DFT results

At the PBEsol level, Ga2Sc3N5 (space group C2/m) shows a calculated minimum direct band gap of 1.448 eV. According to r2SCANh, Li2HPS4 (space group P1) (under uniaxial strain of -3% in the [100] direction) has a calculated minimum direct band gap of 3.668 eV. According to PBE0, KCdCO3H (space group P-6m2) (using the KCdCO3F cell parameters) has a calculated minimum direct band gap of 3.797 eV. According to HSE06+D3, carbon disulphide (space group Pa-3) has a calculated minimum direct band gap of 4.496 eV.